Calculated properties

Within r2SCAN, Cu$_{4}$Zn$_{3}$Ga$_{2}$ (R$\bar{3}$m) is found to have a phonon-limited resistivity at 300 K along the best direction in r2SCAN, with any correction for spin-orbit coupling of 6.53 μΩ cm. LaRhTeO$_{6}$ (P$\bar{3}$1c) was studied in derived from AMSET without the carriers' screening of phonons (r2SCAN's bands fitted to HSE06's, with spin-orbit coupling), and from the phonons' Boltzmann equation (r2SCAN+rVV10), where its peak figure of merit with electrons at 600 K for the lattice scaled from 300 K equals 0.0393. Sr2Co(BO3)2 (C2/m) was studied in r2SCAN, where its formation energy equals -2.68 eV/atom. Within r2SCAN, the (10-1) surface of Fe5B2 (C2/c) is found to have a work function of 3.98 eV.